α-cristobalite SiO2(101) with 4.9 single silanols per nm², band of the rock of CH3 bonded to Si (mixed with the antisymmetric Si-C stretch of CH3 bonded to Si; the 3rd highest in wavenumber of 3 such; one mode per cell) at the reacting site after the step O-H* + SiMe3(OMe) → O-SiMe2(OMe)* + CH4, 1.6 nm² cell by r²SCAN+rVV10 (remark: the product may have lower forms; less sure, as it couples to atoms that were held) -> contribution of the assigned motion to the band 55 %